{"compound": "scandium gallium antimonide (Sc₅Ga₂Sb₂)", "space_group": "Cmce, #64", "method": "r2SCAN meta-GGA", "spin polarization of the current (negative for minority spin) [%]": 68, "minimum plasma frequency over all directions [eV]": 0.82, "highest Drude plasma frequency along any direction [eV]": 1.44, "resistivity–MFP product [10⁻¹⁶ Ω m²]": 65.9, "resistivity–mean free path product along the most favorable axis [10⁻¹⁶ Ω m²]": 46.3, "ρλ along the worst axis [10⁻¹⁶ Ω m²]": 130.5}
{"compound": "V4AlSn", "space_group": "P3m1", "method": "r2SCAN meta-GGA", "spin polarization of the current (negative for minority spin) [%]": 9, "minimum plasma frequency over all directions [eV]": 2.15, "highest Drude plasma frequency along any direction [eV]": 3.06, "resistivity–MFP product [10⁻¹⁶ Ω m²]": 19.2, "resistivity–mean free path product along the most favorable axis [10⁻¹⁶ Ω m²]": 16.5, "ρλ along the worst axis [10⁻¹⁶ Ω m²]": 28.5}
{"compound": "half-Heusler MgNiSb", "method": "r2SCAN meta-GGA", "spin polarization of the current (negative for minority spin) [%]": 0.00, "minimum plasma frequency over all directions [eV]": 5.93, "highest Drude plasma frequency along any direction [eV]": 5.93, "resistivity–MFP product [10⁻¹⁶ Ω m²]": 10.4, "resistivity–mean free path product along the most favorable axis [10⁻¹⁶ Ω m²]": 10.4, "ρλ along the worst axis [10⁻¹⁶ Ω m²]": 10.4}
{"compound": "Ba2Al", "space_group": "C2/m", "method": "r2SCAN meta-GGA", "spin polarization of the current (negative for minority spin) [%]": 0.00, "minimum plasma frequency over all directions [eV]": 1.54, "highest Drude plasma frequency along any direction [eV]": 2.26, "resistivity–MFP product [10⁻¹⁶ Ω m²]": 32.0, "resistivity–mean free path product along the most favorable axis [10⁻¹⁶ Ω m²]": 21.8, "ρλ along the worst axis [10⁻¹⁶ Ω m²]": 44.9}
{"compound": "BaPd2Al", "space_group": "Pmmn", "method": "r²SCAN+rVV10", "spin polarization of the current (negative for minority spin) [%]": 0.00, "root-mean-square band velocity at EF [10⁵ m/s]": 6.72, "minimum plasma frequency over all directions [eV]": 1.95, "resistivity–MFP product [10⁻¹⁶ Ω m²]": 21.0, "resistivity–mean free path product along the most favorable axis [10⁻¹⁶ Ω m²]": 14.6, "ρλ along the worst axis [10⁻¹⁶ Ω m²]": 57.3}
{"compound": "δ-TaN", "method": "r2SCAN meta-GGA", "spin polarization of the current (negative for minority spin) [%]": 0.00, "minimum plasma frequency over all directions [eV]": 10.89, "highest Drude plasma frequency along any direction [eV]": 10.89, "resistivity–MFP product [10⁻¹⁶ Ω m²]": 4.7, "resistivity–mean free path product along the most favorable axis [10⁻¹⁶ Ω m²]": 4.7, "ρλ along the worst axis [10⁻¹⁶ Ω m²]": 4.7}
{"compound": "intermetallic BaBi₃", "space_group": "Pm3̄m, #221", "method": "r²SCAN+rVV10", "spin polarization of the current (negative for minority spin) [%]": 0.00, "root-mean-square band velocity at EF [10⁵ m/s]": 9.93, "minimum plasma frequency over all directions [eV]": 6.28, "resistivity–MFP product [10⁻¹⁶ Ω m²]": 13.1, "resistivity–mean free path product along the most favorable axis [10⁻¹⁶ Ω m²]": 13.1, "ρλ along the worst axis [10⁻¹⁶ Ω m²]": 13.1}
{"compound": "lithium yttrium tantalum oxide (Li₂YTa₂O₇)", "space_group": "I4/mmm, #139", "method": "r2SCAN meta-GGA", "spin polarization of the current (negative for minority spin) [%]": 0.00, "minimum plasma frequency over all directions [eV]": 0.13, "highest Drude plasma frequency along any direction [eV]": 3.43, "resistivity–MFP product [10⁻¹⁶ Ω m²]": 38.8, "resistivity–mean free path product along the most favorable axis [10⁻¹⁶ Ω m²]": 25.9, "root-mean-square band velocity at EF [10⁵ m/s]": 6.19}
{"compound": "hafnium nitride (Hf₃N)", "space_group": "P6₃22, #182", "method": "r²SCAN+rVV10", "spin polarization of the current (negative for minority spin) [%]": 0.00, "root-mean-square band velocity at EF [10⁵ m/s]": 3.53, "minimum plasma frequency over all directions [eV]": 1.46, "resistivity–MFP product [10⁻¹⁶ Ω m²]": 42.9, "resistivity–mean free path product along the most favorable axis [10⁻¹⁶ Ω m²]": 22.1, "ρλ along the worst axis [10⁻¹⁶ Ω m²]": 80.7}
{"compound": "intermetallic Sr₃Ag", "space_group": "Pnma, #62", "method": "r2SCAN meta-GGA", "spin polarization of the current (negative for minority spin) [%]": -12, "minimum plasma frequency over all directions [eV]": 1.77, "highest Drude plasma frequency along any direction [eV]": 2.20, "resistivity–MFP product [10⁻¹⁶ Ω m²]": 38.1, "resistivity–mean free path product along the most favorable axis [10⁻¹⁶ Ω m²]": 32.8, "ρλ along the worst axis [10⁻¹⁶ Ω m²]": 48.4}
{"compound": "molybdenum boride (Mo₃B)", "space_group": "Cmcm, #63", "method": "r2SCAN meta-GGA", "spin polarization of the current (negative for minority spin) [%]": 0.00, "minimum plasma frequency over all directions [eV]": 3.85, "highest Drude plasma frequency along any direction [eV]": 4.87, "resistivity–MFP product [10⁻¹⁶ Ω m²]": 11.1, "resistivity–mean free path product along the most favorable axis [10⁻¹⁶ Ω m²]": 9.2, "ρλ along the worst axis [10⁻¹⁶ Ω m²]": 14.3}
{"compound": "In₃Te₂S₂", "space_group": "C2/m, #12", "method": "r²SCAN+rVV10", "spin polarization of the current (negative for minority spin) [%]": 0.00, "root-mean-square band velocity at EF [10⁵ m/s]": 7.16, "minimum plasma frequency over all directions [eV]": 2.58, "resistivity–MFP product [10⁻¹⁶ Ω m²]": 32.0, "resistivity–mean free path product along the most favorable axis [10⁻¹⁶ Ω m²]": 24.9, "ρλ along the worst axis [10⁻¹⁶ Ω m²]": 52.3}